{"compound": "Ca2Ag5Zn2", "space_group": "P4/mmm", "system": "neutral Ag vacancy (next to 2 Zn), 36-atom cell, from the pure elements", "method": "DFT-PBEsol", "defect formation energy [eV]": 0.7}
{"compound": "Ni3Cu2Ge2", "space_group": "R-3m", "system": "(0001) face, 12.3-Å-thick slab", "method": "r²SCAN+rVV10", "γ_surf [J/m^2]": 1.5}
{"compound": "La3AlO", "space_group": "Cmcm", "system": "(100) surface, 3.8 Å film", "method": "DFT-r2SCAN", "E_vac − EF [eV]": 2.3}
{"compound": "3R beta-CuCNS", "space_group": "R3m", "system": "Mo substituting for Cu, 1 in 8", "method": "r²SCAN+rVV10", "net magnetic moment of the simulation cell (spin only) [Bohr magnetons]": 1, "maximum site-projected spin moment [Bohr magnetons]": 0.384}
{"compound": "YLuSc2O6", "space_group": "R3", "system": "neutral Sc vacancy (site 2 of 2), 40-atom cell", "method": "DFT-HSE06", "avg. 1NN radial relaxation around the defect (+ outward, − inward) [Å]": 0.221, "maximum host-atom displacement Δr_max [Å]": 0.323}
{"compound": "InAg6Sr2", "space_group": "P-3m1", "method": "r²SCAN+SOC", "average DOS within approximately ±0.4 eV of the Fermi level [states/eV per atom]": 0.397}
{"compound": "Cs2TeCl4I2", "space_group": "I4/mmm", "system": "(101) face, 6.3-Å-thick slab", "method": "optPBE-vdW", "electron affinity [eV]": 3.6}
{"compound": "TlBeBr3", "space_group": "C2/m", "system": "(001) face, 10.8-Å-thick slab", "method": "GAM", "remark": "doubtful: it includes the strain energy of another functional's geometry", "γ_surf [J/m^2]": 0.1}
{"compound": "Ti4AuAsN2", "space_group": "P-6m2", "system": "Sn substituting for As, 1 in 4", "method": "r²SCAN+SOC", "average DOS within approximately ±0.4 eV of the Fermi level [states/eV per atom]": 0.537}
{"compound": "W2Ba3O9", "space_group": "R-3c", "system": "rubidium on the barium site (Rb_{Ba}), 1 of 6 replaced", "method": "DD-RSH-CAM", "calculated electronic gap between occupied and empty levels [eV]": 4.525, "net magnetic moment of the simulation cell (spin only) [Bohr magnetons]": 1, "maximum site-projected spin moment [Bohr magnetons]": 0.868}
{"compound": "Mo3S5Te", "system": "neutral vacancy on the molybdenum sublattice (V_{Mo}) (next to 6 S) in a sheet, 27-atom supercell", "method": "DFT-r2SCAN", "remark": "doubtful", "E_vac − EF [eV]": 5.0}
{"compound": "PbRaTeO6", "space_group": "P312", "system": "(11-20) face, 8.3-Å-thick slab", "method": "DFT-PBEsol", "ionisation energy [eV]": 6.8}
{"compound": "Cr3Si", "space_group": "Pm-3n", "method": "PBEsol+DMFT", "maximum PM-phase persistent d-shell moment [Bohr magnetons]": 0.178, "maximum equal-time d-shell moment [Bohr magnetons]": 1.918, "QP mass enhancement": 1.246}
{"compound": "Sc4Pd2CuGa", "space_group": "R-3m", "system": "neutral Pd-on-Sc antisite (8-fold site), 32-atom cell, from the pure elements", "method": "DFT-PBEsol", "defect formation energy [eV]": 0.4}
{"compound": "antifluorite magnesium germanide", "system": "hafnium on the magnesium site (Hf_{Mg}), 1 of 16 replaced", "method": "DFT-PBEsol", "ΔE_sub [eV]": 0.8}
{"compound": "AlCu4Pt3", "space_group": "R3m", "method": "EAM (force field)", "elastic stiffness c44 [GPa]": 38.60, "Poisson's ratio (Voigt–Reuss–Hill average)": 0.378, "polycrystalline longitudinal sound velocity [km s⁻¹]": 4.020, "transverse acoustic velocity vT in polycrystalline form [km s⁻¹]": 1.781, "Debye temperature from elastic constants [K]": 249.8}